[HSEsol] wurtzite AlN, +2.4% biaxial strain in the (0001) plane: computed widest gap near the Fermi level = 4.978 eV, computed gap between filled and empty levels = 4.978 eV [lab value: unstrained AlN (wurtzite, P63mc): band gap 6.28 eV (300 K)]
[AM05] Nb4CoSi(101) (P4/mcc), 3.9 Å thin film: work function = 3.86 eV
[LDA] MgIn2, (010) film, about 9 Å thick ({001} on the underlying tetragonal axes), with Cd for the outermost In: density of states within about 0.2 eV of the Fermi level = 0.563 states/eV per atom
[HSE06] HfSnZr2O6S2 (Fmm2), Cu_{Zr} defect, site fraction 1/4: computed gap between filled and empty levels = 2.604 eV, net spin moment of the cell = 1 μB, largest spin moment on one atom = 0.700 μB
[LAK] Al2Cu (P-3m1): density of states within about 0.4 eV of the Fermi level = 0.244 states/eV per atom
[PBE] MgScAlO4(11-20) (R3m), 8.2 Å thin film: computed band gap = 3.59 eV
[r2SCAN] NbTi3Si3Ge (Pm), Ge_{Si}^0 defect (site 3 of 3), 32-atom supercell: density of states within about 0.4 eV of the Fermi level = 0.522 states/eV per atom
[PBEsol] body-centered cubic Nb: lattice constant a = 3.272 Å, density = 8.809 g/cm³, mean distance to the nearest neighbour = 2.833 Å, mean distance from Nb to its 8 nearest neighbours = 2.833 Å [lab value: a = 3.301 Å (cubic), density 8.57 g/cm³ (bc cubic, 293 K)]
[r2SCAN] MgZnO2(11-20) (R3m), 8.1 Å thin film: mean distance to the nearest neighbour = 1.916 Å, distance between the film's outermost nuclei = 6.449 Å, shortest distance between two atoms = 1.850 Å
[revPBE] Ca2MgNi3H9 (P-3m1): density of states within about 0.4 eV of the Fermi level = 0.155 states/eV per atom, energy of mixing from CaNiH3 and MgNiH3 in the R-3m structure = 1.067 meV/atom
[LDA] InGaSSe (R3m), N_{S} defect (next to 3 In), site fraction 1/8 (remark: doubtful: the moment doesn't fit the electron count, so bands are partly filled on this k-mesh): net spin moment of the cell = 0.852 μB, largest spin moment on one atom = 0.473 μB
[vdW-DF-cx] CoNi3H4 (Pm-3m) (remark: doubtful: it includes the strain energy of another functional's geometry): formation energy = -0.07 eV/atom